crystal & case & functional & remark & result \\
\hline
amorphous TiO2 with 4.1 OH per nm² & reaction OH* + BuPO3H2 → O2P(OH)Bu* + H2O (BuPO3H2 = butylphosphonic acid), 1.46 nm² cell & r²SCAN+rVV10 & not checked against measurements; one patch of a glass that a learned potential made; other bonds change too; the path is probably at a poor site & reaction energy before product desorption, relative to the separated reactants -1.79 eV; energy of the separated products relative to the separated reactants -1.49 eV; by-product desorption energy 0.30 eV \\
loss of one Cl atom from adsorbed SiBr2Cl2 to the surface, forming SiBr2Cl* and Cl*, on Si-terminated WSi2(112) in the tetragonal phase & - & rev-vdW-DF2 & not checked against measurements & reaction energy relative to isolated adsorbed species, without coadsorbate interactions -1.58 eV \\
the reaction Al(Me-amd)(CH3)2* → Al(Me-amd)(CH3)* + CH3* on Cu(111) & Me-amd: N,N'-dimethylacetamidinate & r²SCAN+rVV10//rev-vdW-DF2 & this method puts whole depositions too far uphill & reaction energy relative to isolated adsorbed species, without coadsorbate interactions -0.10 eV \\
elementary step CH2C(C)C(C)CH2O* + * → CH2C(C)C(C)CHO* + H* on Ru(0001) & - & RPBE//rev-vdW-DF2 & not checked against measurements & reaction energy relative to isolated adsorbed species, without coadsorbate interactions -0.22 eV \\
the reaction CH3CCHC(CH3)O* → CH3C(CH)O* + CH3C* on Al/Co-terminated CoAl(110) & - & RPBE//rev-vdW-DF2 & not checked against measurements & reaction energy relative to isolated adsorbed species, without coadsorbate interactions -0.81 eV \\
reaction Mo((CH3)3CN)2(N(CH3)2)(NH3)* → Mo((CH3)3CN)2(N(CH3)2)* + NH3* on Mo/N-terminated β-Mo2N(001) & - & optB88-vdW//rev-vdW-DF2 & this method puts whole depositions too far uphill; the program warned about an electronic state & reaction energy relative to isolated adsorbed species, without coadsorbate interactions -0.60 eV \\
methylated a-SiO2 (SiOCH model) with 2.8 Si-CH3 and 1.4 OH per nm² & reaction O-H* + AsH3 → O-AsH2* + H2, cell footprint 1.45 nm² & ωB97M-V//r²SCAN+rVV10 & not checked against measurements; one patch of a glass that a learned potential made; the slab may have a lower form & reaction energy before product desorption, relative to the separated reactants 0.22 eV; energy of the separated products relative to the separated reactants 0.29 eV; by-product desorption energy 0.06 eV \\
Rh(CH2CHCH2)2_ad → Rh(CH2CHCH2)(CH2CHCH)_ad + H_ad on RhSi(011) (MnP-type, Si-terminated, axes b < a < c) & - & optB88-vdW//rev-vdW-DF2 & this method puts whole depositions too far uphill & reaction energy relative to isolated adsorbed species, without coadsorbate interactions -0.11 eV \\
the reaction cyclo[CH(SiI2)CHCHCHCH]* → (Cp)* + SiI2* on Si-terminated TiSi(210) (axes b < c < a) & - & rev-vdW-DF2 & not checked against measurements; a bond is so stretched that an adsorbate may be little more than its pieces & reaction energy relative to isolated adsorbed species, without coadsorbate interactions -0.38 eV \\
elementary step CH2* + * → CH* + H* on Pt(111) & - & rev-vdW-DF2 & not checked against measurements & reaction energy relative to isolated adsorbed species, without coadsorbate interactions -0.62 eV \\
elementary step BBr2* + * → BBr* + Br* on Mo(321) & - & optB88-vdW//rev-vdW-DF2 & not checked against measurements & reaction energy relative to isolated adsorbed species, without coadsorbate interactions -1.94 eV \\
clean W(110) & reaction MeSH → SMe* + H* (by S-H scission; MeSH = methanethiol), cell footprint 1.13 nm² & RPBE//r²SCAN+rVV10 & not checked against measurements & reaction energy before product desorption, relative to the separated reactants -2.40 eV \\
the reaction CH3OH* → CH3O* + H* on Al-terminated Al3Ti(110) & - & optB88-vdW//rev-vdW-DF2 & not checked against measurements & reaction energy relative to isolated adsorbed species, without coadsorbate interactions -0.97 eV \\
a-HfO2 (6.7 OH/nm²) & reaction O-[C3H7Cl2Si]* + Hf(NMe2)4 → O-Hf(NMe2)3* + [C3H7Cl2Si]NMe2* (Hf(NMe2)4 = tetrakis(dimethylamido)hafnium) at a full inhibitor layer of trichloro(propyl)silane (bound by Si(nPr)Cl3 + H* → SiC3H7Cl2* + HCl; 2.5 per nm²), cell footprint 1.19 nm² & rev-vdW-DF2//r²SCAN+rVV10 & not checked against measurements; one patch of a glass that a learned potential made; other bonds change too & reaction energy before product desorption, relative to the separated reactants 0.07 eV \\
reaction Si(CH3)(OC(CH3)(CHC(CH3)(O)))* → acac* + SiCH3* on Co(0001) & acac: acetylacetonate & r²SCAN+rVV10//rev-vdW-DF2 & not checked against measurements & reaction energy relative to isolated adsorbed species, without coadsorbate interactions 0.24 eV \\
CHC(O)CCO* fragmentation step giving CHC(C)O* + CO* on an Ir(211) slab & - & optB88-vdW//rev-vdW-DF2 & not checked against measurements & reaction energy relative to isolated adsorbed species, without coadsorbate interactions -1.75 eV \\
TaBr2* + H* → TaBr* + HBr* on Al-terminated Al3Ta(110) & - & r²SCAN+rVV10//rev-vdW-DF2 & this method puts whole depositions too far uphill & reaction energy relative to isolated adsorbed species, without coadsorbate interactions 1.81 eV \\
amorphous Si3N4 with 4.3 NH2 and 4.3 NH per 100 Å² of surface & reaction [C2H3O2]* + Hf(MeCp)2Me2 → Me* + [C2H3O2]Hf(MeCp)2Me (Hf(MeCp)2Me2 = dimethylbis(methylcyclopentadienyl)hafnium) at a full inhibitor layer of acetic acid (bound by AcOH + NH2* → C2H3O2* + NH3; 4.3 per nm²), less one molecule per cell,, cell footprint 1.16 nm² & ωB97M-V//r²SCAN+rVV10 & not checked against measurements; its edge-sharing tetrahedra may be unusually reactive; one patch of a glass that a learned potential made; the slab has a lower form & reaction energy before product desorption, relative to the separated reactants -1.68 eV; energy of the separated products relative to the separated reactants -0.74 eV \\
the reaction Ni(acac)* → Ni(CH3C(O)CC(CH3)O)* + H* on Al/Ni-terminated NiAl(110) & acac: acetylacetonate & RPBE//rev-vdW-DF2 & this method puts whole depositions too far uphill & reaction energy relative to isolated adsorbed species, without coadsorbate interactions 0.58 eV \\
formation of 2 CH3* from adsorbed C2H6 on the Si-terminated (011) facet of IrSi (axis lengths c > a > b) & - & optB88-vdW//rev-vdW-DF2 & not checked against measurements & reaction energy relative to isolated adsorbed species, without coadsorbate interactions -0.89 eV \\
splitting of chemisorbed SiClCH3 into adsorbed SiCH3 and a chlorine adatom on Si-terminated CoSi2(111) & - & r²SCAN+rVV10//rev-vdW-DF2 & not checked against measurements & reaction energy relative to isolated adsorbed species, without coadsorbate interactions -0.23 eV \\
a-Al2O3 (7.2 OH/nm²) & reaction MoF6 → MoF5* + F* at a full inhibitor layer of bis(dimethylamino)dimethylsilane (bound by SiMe2(NMe2)2 + H* → SiC4H12N* + C2H7N; 1.8 per nm²), cell footprint 1.11 nm² & HSE06-D3(BJ)//r²SCAN+rVV10 & not checked against measurements; in the adsorbed product the ligand only bridges to the surface; one patch of a glass that a learned potential made; other bonds change too; the slab has a lower form & reaction energy before product desorption, relative to the separated reactants -2.34 eV \\
otherwise H-covered 4H-SiC(000-1) & reaction C2H4(g) → C2H4* (addition to dangling bonds; one C atom bonds to each site) at two neighbouring top atoms (bare C and bare C), 0.98 nm² cell & RPBE//r²SCAN+rVV10 & not checked against measurements & energy of the product relative to the separated reactants -2.86 eV \\
Si(111) with a full layer of H, one on each top Si atom & etch step (*Si)SiCl3 → *SiCl + SiCl2(g) (SiCl2 leaving), simulation cell with a 1.15 nm² cross-section parallel to the surface & ωB97M-V//r²SCAN+rVV10 with a CCSD(T) cluster correction & r2SCAN+rVV10 missed its lab check on desorption & ΔE_rxn including desorption of the products 1.93 eV; E_des of the gaseous product 0.26 eV \\